Ge$_2$S$_5$SbSc (P3m1, no. 156)
functional: DFT-LDA
theoretical minimum vertical band gap: 0.728 eV

niobium tungsten molybdenum selenide (NbW$_2$MoSe$_8$) (P-6m2, no. 187), -3% biaxial strain in the (0001) plane
functional: PBE+D3(BJ)
volume: 19.2 Å3/atom

ordered Sn$_{0.25}$Si$_{0.75}$O$_2$ (Pmmm, no. 47), -1% biaxial strain in the (001) plane
functional: CHGNet 0.3.0 (machine-learned potential)
E$_{strained}$ − E$_{unstrained}$: 3.892 meV atom⁻¹
half-trace of the in-plane stress tensor (compression negative): -7.141 GPa

ordered Si$_{0.5}$Ge$_{0.5}$ (C2/m, no. 12), -1.5% biaxial strain in the (100) plane
functional: DFT (PBE)
cell length a: 13.20 angstrom
unit-cell parameter b: 3.910 angstrom
c: 11.05 angstrom
density ρ: 3.873 g/cc
mean nearest-neighbour distance: 2.388 angstrom
min. Si–1NN distance: 2.360 angstrom

ordered Sn$_{0.375}$Si$_{0.625}$ (P-43m, no. 215)
functional: GFN1-xTB (tight binding)
Vickers hardness (empirical model): 3.836 GPa
longitudinal sound speed in the polycrystalline material: 5.142 km/s
transverse acoustic velocity v$_T$ in polycrystalline form: 2.511 km/s
Debye temperature from elastic constants: 285.0 K

manganese iron nickel boride (MnFe$_2$NiB$_2$) (Fmm2, no. 42), +5.4% shear strain between [100] and [010]
functional: DFT (PBEsol)
magnetic moment per atom: 0.91 μ_B/atom

ordered Ge$_{2.5}$Si$_{0.5}$N$_4$ (Pm, no. 6)
functional: DFT (r2SCAN)
mean high-frequency relative permittivity: 4.747

manganese indium titanium oxide (MnIn$_2$TiO$_6$) (P-6m2, no. 187), -3% uniaxial strain along [11-20], other dimensions held
functional: DFT-LDA
mean nearest-neighbour distance: 1.952 angstrom
min. O–1NN distance: 1.881 angstrom
longest O bond length in the first coordination shell: 2.202 angstrom